Calculated properties

At the r2SCAN+rVV10 level, CsAgN$_{2}$O$_{6}$ (C2/m) shows a ΔH$_{f}$ of -0.74 eV per atom.